Calculated properties

Task: estimate the LC-ωPBE-D3(BJ)/SMD//B3LYP-D4 result for the aqueous cleavage of the Si-N bond of SiF3-N(SiH3)2 (a cluster model of silicon nitride) by HF (6 further explicit waters, etchant at 1 mol/L, associative path) (remark: this method missed its lab check).
Answer: Gibbs free energy of the fourth intermediate (adduct) relative to the separated reactants at 25 °C -23.7 kJ mol⁻¹, relative free energy ΔG of the Si–N bond-breaking transition state TS5 at 25 °C (separated reactants taken as zero) -6.1 kJ mol⁻¹ and ΔG of the product complex vs. separated reactants (25 °C) -29.8 kJ mol⁻¹

Q: What does ωB97M-V/C-PCM//B3LYP-D4 give for the H3PO4-facilitated splitting of the Si–N linkage of Si(NH2)3-NH2 (a molecular model of silicon nitride) by water in aqueous media (microsolvated by 3 extra waters, 1 mol/L etchant, associative route) (remark: this method missed its lab check)?
A: The Gibbs free energy of the fourth intermediate (adduct) relative to the separated reactants at 25 °C is -49.6 kJ mol⁻¹ and the relative Gibbs energy of TS4 (Si-N bond breaking, 25 °C, separated reactants set to zero) is -19.5 kJ mol⁻¹.